Simulation summary

TASK run on interstitial O atom in the vicinity of the a-La2O3/a-SiO2 interface, 4.8 Å into amorphous SiO2 from interface 2, bonded to 1 O + 1 Si at charge 0 and to 2 Si at charge -2 (remark: one site in one model; a metastable level in HSE06; the same calculation in HSE06 missed its lab check) finished: trap energy ET − EV for the 0/-1 transition, with respect to the a-La2O3 valence band = 0.97 eV